Computed values

Within DFT (PBEsol), nickel at the coincidence-lattice interface between Mo(110) and the N-terminated (000-1) face of wurtzite-structure AlN (one impurity atom per 0.84 nm², near-coincidence match of 6:5 surface cells, in-plane rotation 19.5°, misfit accommodated by straining AlN 1.4% and -0.6%) (remark: not checked against measurements; an idealized interface, with no sites tried inside the AlN) is found to have a lowest segregation energy, referenced to a substitutional site in bulk Mo (negative values favour segregation) of -0.93 eV.

Within DFT (r2SCAN), Ru at the Σ3 (110) twist grain boundary in bcc Mo (substituting for Mo 1.2 Å from the boundary plane, one solute atom per 0.84 nm²) (remark: this method missed its lab check) is found to have an E_seg vs. substitutional solute in bulk Mo (E_seg < 0: segregation favored) of -0.42 eV.

Ga solute at the CSL-matched Mo(110)‖Ru(0001) interface (solute coverage 1 atom per 1.05 nm², 15:16 coincidence cell, 24.7° rotation, Ru strained 3% and 0.9%) was studied in RPBE (remark: not checked against measurements; an idealized interface, with no sites tried inside the Ru), where its lowest segregation energy, referenced to a substitutional site in bulk Mo (negative values favour segregation) equals -0.43 eV.

Y segregated to the coincidence interface between Mo(110) and TiN(001) (one impurity atom per 0.84 nm², near-coincidence match of 12:10 surface cells, in-plane rotation 26.2°, misfit accommodated by straining TiN -1.9% and -4.1%) was studied in DFT (PBEsol) (remark: not checked against measurements; an idealized interface, with no sites tried inside the TiN), where its lowest segregation energy, referenced to a substitutional site in bulk Mo (negative values favour segregation) equals -1.64 eV.

Within rev-vdW-DF2, Al at the coincidence interface of Mo(110) with two sheets of graphene (one solute atom per 1.12 nm², matched at 16:22 surface cells, rotated by 6.2°, graphene strained by -0.1% and -2.6%) (remark: not checked against measurements; an idealized interface, with no sites tried inside the graphene) is found to have a lowest segregation energy, referenced to a substitutional site in bulk Mo (negative values favour segregation) of -0.70 eV.

Within DFT (r2SCAN), Hf at the Mo/α-Al2O3 coincidence phase boundary, (110) plane of Mo against the Al-terminated (0001) plane of α-Al2O3 (solute replacing the most open Mo atom, one per 0.77 nm², 11:4 surface-cell coincidence, 7.1° rotation, strain on Al2O3 2.4% and -3.9%) (remark: not checked against measurements; an idealized interface, with no sites tried inside the Al2O3; the cell's two interfaces act on each other across the thin layer) is found to have an E_seg vs. substitutional solute in bulk Mo (E_seg < 0: segregation favored) of -0.16 eV.

vanadium at the coincidence-lattice interface of molybdenum (110) with the (0001) face of β-phase Si3N4 (one impurity atom per 1.05 nm², near-coincidence match of 15:2 surface cells, in-plane rotation 19.5°, misfit accommodated by straining Si3N4 3.6% and 1.5%) was studied in DFT (r2SCAN) (remark: not checked against measurements; an idealized interface, with no sites tried inside the Si3N4), where its lowest segregation energy, referenced to a substitutional site in bulk Mo (negative values favour segregation) equals -0.27 eV.

iron at the coincidence-lattice interface of molybdenum (110) with the oxygen-terminated (0001) face of α-quartz SiO2 (most stable interstitial site, solute density one per 1.19 nm², cells matched 17:6 at the surfaces, in-plane twist 4.7°, SiO2 strains -0.9% and -4.3%) was studied in DFT (r2SCAN) (remark: not checked against measurements; an idealized interface, with no sites tried inside the SiO2; the partner has distorted), where its E_seg vs. substitutional solute in bulk Mo (E_seg < 0: segregation favored) equals -0.59 eV.